We ran PBEsol on HSE06 geometries on Hf on Mg's site in MgO [Fm-3m] (charge +1, spin 1/2, about D4h symmetry, nucleus: Mg with 6 O at 2.08 to 2.14 Å, 3.02 Å from the atom with the most spin, mean of 4 alike) (remark: not a gapped ground state in this method) and found that its ²⁵Mg quadrupolar coupling constant CQ is 1.23 MHz and its site spin magnetisation (Voronoi-cell integration) is 0.012 electrons.